DFT results

scheelite-type YVO$_4$ (space group I4$_1$/a), (101) slab, 9.1 Å slab by AM05 (remark: doubtful: it includes the strain energy of another functional's geometry) -> surface energy 0.9 J/m²
MnO$_2$ (space group Fd-3m), (001) slab, 8.0 Å slab by DFT-HSE06 (remark: not the ground state) -> surface energy 1.2 J/m²
Cd$_4$ZnSSe$_4$ (space group R3m), (11-20) slab, 8.4 Å slab by Stillinger-Weber (force field) -> surface energy 0.8 J/m²
ZrTi2VN4 (space group R-3m), (11-20) surface, 7.5 Å film by HISS (remark: doubtful: it includes the strain energy of another functional's geometry) -> surface energy 2.6 J/m²
BaAu6Ge (space group R-3m), (11-20) surface, 10.2 Å film by TM (remark: doubtful: it includes the strain energy of another functional's geometry) -> surface energy 1.0 J/m²
ordered Zr$_{0.5}$Ti$_{0.5}$Mn$_2$ (space group P-3m1), (10-10) slab, 4.1 Å slab by DFT-PBEsol (remark: doubtful) -> surface energy 2.8 J/m²
Y2MnAsO8 (space group I-4m2), (100) surface, 3.5 Å film by DFT-r2SCAN -> surface energy 0.7 J/m²
VNiGa$_2$ (space group P4/mmm), (110) slab, 5.7 Å slab by MACE-MPA-0 (machine-learned potential) -> surface energy 1.3 J/m²
LaIrIn$_2$ (space group Cmcm), (001) slab, 12.2 Å slab by DFT-PBEsol -> surface energy 1.2 J/m²
hexagonal NbSi$_2$, (0001) slab, 8.8 Å slab by r2SCAN+rVV10 (remark: doubtful: it includes the strain energy of another functional's geometry) -> surface energy 2.6 J/m²
LuSeO$_3$Cl (space group Pnma), (010) slab, 3.4 Å slab by MACE-MPA-0 (machine-learned potential) -> surface energy 0.5 J/m²
BaSnO$_3$ (space group R-3), (11-20) slab, 5.7 Å slab by r2SCAN+D3(BJ) -> surface energy 0.9 J/m²
AgBSe2 (space group I-42d), (110) surface, 10.0 Å film by vdW-DF-C09 (remark: doubtful: it includes the strain energy of another functional's geometry) -> surface energy 0.4 J/m²
Sr$_2$CuP$_2$O$_8$ (space group C2/m), (001) slab, 18.8 Å slab by r2SCAN+D3(BJ)-ATM (remark: not the ground state; doubtful: it includes the strain energy of another functional's geometry) -> surface energy 0.5 J/m²
TaRh$_6$Pt$_5$ (space group Cmmm), (010) slab, 17.4 Å slab by r2SCAN+SOC (remark: doubtful: it includes the strain energy of another functional's geometry) -> surface energy 2.2 J/m²
Sc$_2$Co$_2$Si (space group C2/c), (010) slab, 10.0 Å slab by MACE-MPA-0 (machine-learned potential) -> surface energy 1.8 J/m²
BaPdSn (space group P2$_1$3), (001) slab, 14.2 Å slab by DFT-r2SCAN (remark: doubtful: it includes the strain energy of another functional's geometry) -> surface energy 0.8 J/m²
ScPb$_2$BiO$_6$ (space group P2$_1$/c), (010) slab, 5.8 Å slab by DFT-PBEsol -> surface energy 0.7 J/m²
Hf3TaNb2C6 (space group C2/m), (010) surface, 14.4 Å film by DFT-r2SCAN -> surface energy 3.5 J/m²
LiCaGaN2 (space group P21/c), (010) surface, 6.9 Å film by PBEsol+D3 (remark: doubtful: it includes the strain energy of another functional's geometry) -> surface energy 1.8 J/m²
Au$_6$Ag$_5$Ge (space group Immm), (001) slab, 12.2 Å slab by DFT-PBEsol -> surface energy 1.2 J/m²
Cd6S5Te (space group C2), (100) surface, 18.9 Å film by DFT-r2SCAN -> surface energy 0.4 J/m²
MgLa$_2$Co$_2$ (space group C2/m), (010) slab, 11.4 Å slab by PET-OMat-S (machine-learned potential) -> surface energy 0.7 J/m²
ScRuPtSn (space group I-4m2), (100) slab, 4.3 Å slab by optB88-vdW (remark: doubtful: it includes the strain energy of another functional's geometry) -> surface energy 1.5 J/m²